Calculated properties

| compound | case | method | remark | result |
|---|---|---|---|---|
| amorphous SiO2 with a surface OH density of 4.1 nm⁻² | band of the antisymmetric C-H stretch of CH3 bonded to N (the lower in wavenumber of 2 such; 2 modes per cell) at the reacting site before the step O-H* + (O)2Hf(C5H5)(NMe2)* → (O)3Hf(C5H5)* + HNMe2 (earlier: HfCp(NMe2)3 binds at O-H and loses NMe2 as HNMe2, then the grafted group loses NMe2 as HNMe2 to another O-H), simulation cell of 1.5 nm² | rev-vdW-DF2 | not checked against measurements; one small patch, and a learned potential made the glass | infrared intensity (per cell, field normal to the surface) 26 km/mol |
| amorphous InGaZnO4 with 6.9 OH per nm² | band of the umbrella of CH3 bonded to N (mixed with the antisymmetric deformation of CH3 bonded to Si; 2 modes per cell) at the reacting site before the step O-H* + O-SiMe2(NMe2)* → (O)2SiMe2* + HNMe2 (earlier: SiMe2(NMe2)2 binds at O-H and loses NMe2 as HNMe2), 1.2 nm² cell | DFT (PBEsol) | not checked against measurements; one small patch, and a learned potential made the glass | infrared intensity (per cell, field normal to the surface) 3.8 km/mol |
| amorphous Si3N4 with 4.3 NH2 and 4.3 NH per nm² | band of the symmetric N-H stretch of hydrogen-bonded NH2 bonded to Si (one mode per cell) at the reacting site after the step N-H* + SiMe3(NMe2) → N-SiMe3* + HNMe2, 1.2 nm² cell | DFT (PBEsol) | not checked against measurements; one small patch, and a learned potential made the glass; the product may have lower forms; rough, from few k-points | infrared intensity (per cell, summed over both in-plane directions) 690 km/mol |
| α-Al2O3(0001) (hydroxylated, bridging OH: 15.3 nm⁻²) | band of the Al-O stretch of OH bonded to two Al and Ru (2 modes per cell) at the reacting site after the step Ru(dmbd)(CO)3 → Ru(dmbd)(CO)2* + CO (dmbd = 2,3-dimethylbutadiene), simulation cell of 1.4 nm² | DFT (PBEsol) | not checked against measurements; the product may have lower forms | infrared intensity (per cell, field normal to the surface) 83 km/mol |
| bare Ir(111) | band of the bend of IrH bonded to 9 Ir (2 modes per cell) at the reacting site before the step Cl* + H* → HCl (earlier: HCl dissociates at a bond to H), 1.0 nm² cell | DFT (PBEsol) | not checked against measurements | infrared intensity (per cell, field normal to the surface) 0.1 km/mol |
| clean Ru(0001) | band of the umbrella of CH3 bonded to three Ru (one mode per cell) at the reacting site after the step AlMe2(OiPr) → AlMe(OiPr)* + Me*, simulation cell of 1.0 nm² | DFT (PBEsol) | not checked against measurements; the product may have lower forms | infrared intensity (per cell, field normal to the surface) 14 km/mol |